Calculated properties

Formula  Space group  Method  Calculated minimum direct band gap [eV]
BaHCl  #129  HSE  4.52